{"formula": "Ba2NF", "sg": "R-3m", "xc": "r2SCAN", "average QTAIM atomic volume of Ba [Å³]": 27.1, "average QTAIM atomic volume of N [Å³]": 20.5, "average QTAIM atomic volume of F [Å³]": 17.1}
{"formula": "Ba3Rh2HfO9", "sg": "P-3m1", "xc": "r2SCAN", "average QTAIM atomic volume of Ba [Å³]": 20.9, "average QTAIM atomic volume of Rh [Å³]": 10.6, "average QTAIM atomic volume of Hf [Å³]": 9.7, "average QTAIM atomic volume of O [Å³]": 11.9}